Calculated properties

VAl2P3O12 (C2) by PBE+U -> total magnetic moment per atom 0.1 μ_B/atom
wurtzite zinc oxide by rigid-ion Morse (force field) -> E − E(P42/mnm) -23.69 meV/atom
CsCl-type RuSi (Pm-3m), at 6 GPa by PW91 (remark: doubtful) -> density of states N(E) averaged over approximately EF ± 0.2 eV 0.113 states/eV per atom
TiHf2NbO8 (Cmm2, No. 35) by PET-OMat-S (machine-learned potential) -> lowest zone-center optical phonon frequency (negative if imaginary) 95.75 cm-1
MnFe2Ni9 (Cmmm, No. 65) by r2SCAN -> total magnetic moment per atom 1.4 μ_B/atom
BiInSe2Te (R3m, No. 160) by PET-OMAD-S+D3(BJ) (machine-learned potential) (remark: without LO-TO splitting) -> maximum zone-center phonon frequency (no LO-TO splitting) 208 cm-1
WSeTe (P-6m2, No. 187), -1.5% equibiaxial strain in (0001) by rev-vdW-DF2 (remark: doubtful) -> electron effective mass m* 0.48 mₑ
Ag2SnCl6 (P4/mnc, No. 128) by rSCAN (remark: doubtful: it includes the strain energy of another functional's geometry) -> formation energy -0.9 eV/atom
LiTiTe2 (P-3m1, No. 164) by LDA -> total magnetic moment per atom 0.0 μ_B/atom
LaScAl2O6 (R32, No. 155) by r2SCAN -> electron effective mass m* 2.16 mₑ
NaTlO2 (R-3m, No. 166) by PW91 -> mean atomic volume 14 Å^3/atom
HfPN3 (Amm2, No. 38) by vdW-DF-cx (remark: doubtful) -> orientationally averaged effective hole mass (harmonic average) 0.854 mₑ